Simulation summary

formula  symmetry  case  method  result
MgTaRh₂  #123  -  PBEsol+DMFT  largest lasting moment of a d shell in the paramagnet 0.065 μB; largest instantaneous moment of a d shell 1.158 μB; mass enhancement of the quasiparticles 1.054
AuAl  #62  (100) facet, 15.5 Å film  LDA  work function 4.5 eV